ordered Si2Ge0.5Sn0.5C in Cm was studied in LDA (remark: doubtful: it includes the strain energy of another functional's geometry), where its ΔE relative to the Pm ordered structure (71% unlike pairs) equals 109.2 meV atom⁻¹.